- Lu-doped wurtzite AlN with Lu on 16.7% of cation sites, (0001) film at -1% biaxial strain, one quasi-random Al40Lu8N48 cell: r²SCAN+rVV10 effective coordination number of Al 4.0, average bond distance of Al to its bonded neighbors 1.896 Å, effective coordination number of Lu 4.0, average bond distance of Lu to its bonded neighbors 2.140 Å, effective coordination number of N 3.8, average bond distance of N to its bonded neighbors 1.914 Å
- polar orthorhombic ZrO₂ (space group 29) with cation-site Al at 6.25% and compensating O vacancies on 1.56% of the O sublattice, clamped to the polar phase's (111) plane at +2% biaxial strain, in its own lowest orientation, one quasi-random Zr30Al2O63 cell: r²SCAN+rVV10 (remark: the best-oriented polar phase is strongly distorted) effective coordination number of Al 5.1, average bond distance of Al to its bonded neighbors 1.914 Å, effective coordination number of Zr 6.4, average bond distance of Zr to its bonded neighbors 2.139 Å, effective coordination number of O 3.2, average bond distance of O to its bonded neighbors 2.122 Å
- (Zn, O)-codoped AlN in the layered hexagonal structure (buckling fixed at zero, 2.08% cation and 2.08% anion substitution, respectively), stress-free, one quasi-random Al47ZnN47O cell: r²SCAN+rVV10 effective coordination number of Al 4.7, average bond distance of Al to its bonded neighbors 1.944 Å, effective coordination number of Zn 4.8, average bond distance of Zn to its bonded neighbors 2.057 Å, effective coordination number of N 4.7, average bond distance of N to its bonded neighbors 1.945 Å
- wurtzite Al0.67Sc0.33N with Si on 6.25% of the cation sites and compensating vacancies on 2.08% of the cation sites, stress-free, one quasi-random Al28Sc16Si3N48 cell: r²SCAN+rVV10 effective coordination number of Al 3.9, average bond distance of Al to its bonded neighbors 1.902 Å, effective coordination number of Sc 4.0, average bond distance of Sc to its bonded neighbors 2.077 Å, effective coordination number of Si 3.9, average bond distance of Si to its bonded neighbors 1.768 Å
- AlN:Zr with compensating cation vacancies, layered hexagonal with the layers fixed flat, cation-site fractions 6.25% Zr and 2.08% vacant, stress-free, one quasi-random Al44Zr3N48 cell: r²SCAN+rVV10 effective coordination number of Al 4.6, average bond distance of Al to its bonded neighbors 1.948 Å, effective coordination number of Zr 4.8, average bond distance of Zr to its bonded neighbors 2.090 Å, effective coordination number of N 4.5, average bond distance of N to its bonded neighbors 1.955 Å
- wurtzite AlN alloyed with B and Y at 4.17% and 4.17% of the cation sites, respectively, stress-free, one quasi-random Al44B2Y2N48 cell: r²SCAN+rVV10 effective coordination number of Al 4.0, average bond distance of Al to its bonded neighbors 1.891 Å, effective coordination number of B 3.9, average bond distance of B to its bonded neighbors 1.668 Å, effective coordination number of Y 4.0, average bond distance of Y to its bonded neighbors 2.170 Å
- AlN:Sc (41.7 cat%), layered hexagonal structure with the layers fixed flat, clamped to the wurtzite phase's (0001) plane at -3% biaxial strain, one quasi-random Al28Sc20N48 cell: r²SCAN+rVV10 effective coordination number of Al 3.2, average bond distance of Al to its bonded neighbors 1.801 Å, effective coordination number of Sc 4.0, average bond distance of Sc to its bonded neighbors 1.998 Å, effective coordination number of N 3.2, average bond distance of N to its bonded neighbors 1.860 Å
- zinc blende AlN with Zn on 6.25% of the cation sites and W on 2.08% of the cation sites, stress-free, one quasi-random Al44Zn3WN48 cell: r²SCAN+rVV10 effective coordination number of Al 4.0, average bond distance of Al to its bonded neighbors 1.890 Å, effective coordination number of Zn 3.8, average bond distance of Zn to its bonded neighbors 2.012 Å, effective coordination number of W 4.0, average bond distance of W to its bonded neighbors 1.865 Å
- vacancy-compensated Be-doped zinc-blende AlN (6.25% of cation sites substituted, 2.08% of N sites vacant), stress-free, one quasi-random Al45Be3N47 cell: r²SCAN+rVV10 effective coordination number of Al 3.9, average bond distance of Al to its bonded neighbors 1.885 Å, effective coordination number of Be 3.3, average bond distance of Be to its bonded neighbors 1.740 Å, effective coordination number of N 3.9, average bond distance of N to its bonded neighbors 1.875 Å
- Al₀.₇₅Sc₀.₂₅N:La (8.33 cat%), layered hexagonal structure with the layers fixed flat, clamped to the wurtzite phase's (0001) plane at -1% biaxial strain, one quasi-random Al32Sc12La4N48 cell: r²SCAN+rVV10 effective coordination number of Al 3.3, average bond distance of Al to its bonded neighbors 1.831 Å, effective coordination number of La 4.0, average bond distance of La to its bonded neighbors 2.250 Å, effective coordination number of Sc 3.8, average bond distance of Sc to its bonded neighbors 2.023 Å
- Al₀.₆₇Sc₀.₃₃N:B (8.33 cat%), layered hexagonal structure with the layers fixed flat, clamped to the wurtzite phase's (0001) plane at +1% biaxial strain, one quasi-random Al28Sc16B4N48 cell: r²SCAN+rVV10 effective coordination number of Al 3.7, average bond distance of Al to its bonded neighbors 1.895 Å, effective coordination number of Sc 4.4, average bond distance of Sc to its bonded neighbors 2.080 Å, effective coordination number of B 2.7, average bond distance of B to its bonded neighbors 1.478 Å
- Al₀.₇₅Sc₀.₂₅N:Gd (16.7 cat%), layered hexagonal structure with the layers fixed flat, stress-free, one quasi-random Al28Sc12Gd8N48 cell: r²SCAN+rVV10 effective coordination number of Al 4.1, average bond distance of Al to its bonded neighbors 1.978 Å, effective coordination number of Gd 4.8, average bond distance of Gd to its bonded neighbors 2.271 Å, effective coordination number of Sc 4.7, average bond distance of Sc to its bonded neighbors 2.127 Å
- Mg-Sn codoped zincblende AlN with 4.17% and 4.17% of the cations replaced, respectively, stress-free, one quasi-random Al44Mg2Sn2N48 cell: r²SCAN+rVV10 effective coordination number of Al 4.0, average bond distance of Al to its bonded neighbors 1.893 Å, effective coordination number of Sn 4.0, average bond distance of Sn to its bonded neighbors 2.043 Å, effective coordination number of Mg 4.0, average bond distance of Mg to its bonded neighbors 2.032 Å
- rock salt AlN with Ca on 8.33% of the cation sites and Si on 8.33% of the cation sites, stress-free, one quasi-random Al40Ca4Si4N48 cell: r²SCAN+rVV10 effective coordination number of Al 5.8, average bond distance of Al to its bonded neighbors 2.032 Å, effective coordination number of Si 5.8, average bond distance of Si to its bonded neighbors 1.947 Å, effective coordination number of Ca 6.0, average bond distance of Ca to its bonded neighbors 2.222 Å
- Al₀.₆₇Sc₀.₃₃N:Y (16.7 cat%), layered hexagonal structure with the layers fixed flat, stress-free, one quasi-random Al24Sc16Y8N48 cell: r²SCAN+rVV10 effective coordination number of Al 4.1, average bond distance of Al to its bonded neighbors 1.982 Å, effective coordination number of Sc 4.8, average bond distance of Sc to its bonded neighbors 2.137 Å, effective coordination number of Y 4.8, average bond distance of Y to its bonded neighbors 2.253 Å
- layered hexagonal (held flat) Al0.75Sc0.25N with Zn on 18.8% of the cation sites and compensating vacancies on 6.25% of the N sites, stress-free, one quasi-random Al27Sc12Zn9N45 cell: r²SCAN+rVV10 effective coordination number of Al 4.3, average bond distance of Al to its bonded neighbors 1.953 Å, effective coordination number of Zn 3.8, average bond distance of Zn to its bonded neighbors 2.044 Å, effective coordination number of Sc 4.7, average bond distance of Sc to its bonded neighbors 2.111 Å
- Al- and F-doped o-ZrO₂ (Pca2₁), Al on 12.5% of cation sites and F on 6.25% of anion sites, stress-free, one quasi-random Zr28Al4O60F4 cell: r²SCAN+rVV10 (remark: the polar phase is strongly distorted; a more distorted form of the stress-free polar phase is lower) effective coordination number of Al 5.6, average bond distance of Al to its bonded neighbors 1.909 Å, effective coordination number of Zr 6.1, average bond distance of Zr to its bonded neighbors 2.120 Å, effective coordination number of O 3.1, average bond distance of O to its bonded neighbors 2.087 Å
- zinc blende AlN with Yb on 8.33% of the cation sites, stress-free, one quasi-random Al44Yb4N48 cell: r²SCAN+rVV10 effective coordination number of Al 4.0, average bond distance of Al to its bonded neighbors 1.899 Å, effective coordination number of Yb 4.0, average bond distance of Yb to its bonded neighbors 2.149 Å, effective coordination number of N 3.9, average bond distance of N to its bonded neighbors 1.907 Å
- wurtzite AlN with Si on 6.25% of the cation sites and compensating vacancies on 2.08% of the cation sites, (0001) film at -3% biaxial strain, one quasi-random Al44Si3N48 cell: r²SCAN+rVV10 effective coordination number of Al 4.0, average bond distance of Al to its bonded neighbors 1.858 Å, effective coordination number of Si 3.9, average bond distance of Si to its bonded neighbors 1.741 Å, effective coordination number of N 3.9, average bond distance of N to its bonded neighbors 1.847 Å
- wurtzite AlN in which Ca replaces 4.17% of the cations and O replaces 4.17% of the anions, stress-free, one quasi-random Al46Ca2N46O2 cell: r²SCAN+rVV10 effective coordination number of Al 4.0, average bond distance of Al to its bonded neighbors 1.890 Å, effective coordination number of Ca 4.0, average bond distance of Ca to its bonded neighbors 2.212 Å, effective coordination number of N 3.9, average bond distance of N to its bonded neighbors 1.892 Å
- AlN in the sodium chloride structure with Ca occupying 8.33% of the cation positions and O occupying 8.33% of the anion positions, stress-free, one quasi-random Al44Ca4N44O4 cell: r²SCAN+rVV10 effective coordination number of Al 5.8, average bond distance of Al to its bonded neighbors 2.027 Å, effective coordination number of Ca 6.0, average bond distance of Ca to its bonded neighbors 2.232 Å, effective coordination number of N 5.8, average bond distance of N to its bonded neighbors 2.036 Å
- In-doped wurtzite AlN with In on 33.3% of cation sites, stress-free, one quasi-random Al32In16N48 cell: r²SCAN+rVV10 effective coordination number of Al 4.0, average bond distance of Al to its bonded neighbors 1.909 Å, effective coordination number of In 4.0, average bond distance of In to its bonded neighbors 2.128 Å, effective coordination number of N 3.7, average bond distance of N to its bonded neighbors 1.951 Å
- wurtzite AlN alloyed with Ca and Si at 16.7% and 16.7% of the cation sites, respectively, (0001) film at +2% biaxial strain, one quasi-random Al32Ca8Si8N48 cell: r²SCAN+rVV10 effective coordination number of Al 3.8, average bond distance of Al to its bonded neighbors 1.909 Å, effective coordination number of Ca 4.1, average bond distance of Ca to its bonded neighbors 2.277 Å, effective coordination number of Si 3.8, average bond distance of Si to its bonded neighbors 1.783 Å
- wurtzite AlN alloyed with Li and Hf at 2.08% and 4.17% of the cation sites, respectively, stress-free, one quasi-random Al45Hf2LiN48 cell: r²SCAN+rVV10 effective coordination number of Al 4.0, average bond distance of Al to its bonded neighbors 1.891 Å, effective coordination number of Hf 4.0, average bond distance of Hf to its bonded neighbors 2.028 Å, effective coordination number of Li 4.0, average bond distance of Li to its bonded neighbors 2.031 Å